pristine (100) surface of TiN, H2 adsorbed on a full inhibitor layer of butanal (bound by butanal → C4H7O* + ½ H2; 5.6 per nm²), 1.78 nm² surface unit cell / r2SCAN+rVV10 / μ_cell(after adsorption) − μ_cell(before adsorption), positive for the positive end outward -0.02 e Å / ΔΦ 0.02 eV / ΔE_ZPE of adsorption 0.15 eV / harmonic-limit adsorption entropy at 250 °C, 1 bar -113 J/(mol K)
amorphous Al2O3 with 7.2 OH per nm², reaction O-[C3H9Si]* + AlMe2(OiPr) → O-AlMe(OiPr)* + [C3H9Si]Me (AlMe2(OiPr) = isopropoxodimethylaluminium) at a full inhibitor layer of (dimethylamino)trimethylsilane (bound by SiMe3(NMe2) + H* → SiC3H9* + C2H7N; 2.7 per nm²), 1.11 nm² cell, gas at 10 Pa / transition-state theory on r2SCAN+rVV10 (remark: not checked against measurements; one patch of a glass that a learned potential made; the slab has a lower form; with estimated vibrations) / log10 of the net rate per site in s⁻¹ at 150 °C, ignoring competing reactions -6.9 / log10 of the net rate per site in s⁻¹ at 250 °C, ignoring competing reactions -6.5 / log10 of the net rate per site in s⁻¹ at 350 °C, ignoring competing reactions -6.2
bare Cu(110) slab, reaction [C4H9S]* + MoO2Cl2 → Cl* + [C4H9S]MoO2Cl at a full inhibitor layer of butanethiol (bound by BuSH → C4H9S* + ½ H2; 5.6 per nm²), 1.08 nm² slab cell, gas phase at 10 Pa / transition-state theory on optB88-vdW//r2SCAN+rVV10 (remark: not checked against measurements; a lower path may exist; from a constrained structure, not a true saddle; the top may be a constrained point on the way into the layer; with estimated vibrations) / log10[k(400 °C)/s⁻¹] for the adsorbed precursor state reacting -7.5
0.50 ML O/Mo(110) in the (2×1) phase (3-fold hollow sites), reaction Hf(NMe2)4 → C8H23HfN4* + H* (by C-H scission, on the surface's metal atoms; Hf(NMe2)4 = tetrakis(dimethylamido)hafnium) at a full inhibitor layer of aniline (bound by aniline → C6H6N* + ½ H2; 3.9 per nm²), less one molecule per cell,, 1.82 nm² surface unit cell / r2SCAN+rVV10 (remark: not checked against measurements) / energy of the transition state with respect to the separated reactants -0.43 eV / ΔE‡ (from the adsorbed state) 0.50 eV / increase in TS energy caused by the inhibitor, relative to the uninhibited surface, each at its best site 2.12 eV / reaction energy from the separated reactants to the adsorbed products -0.68 eV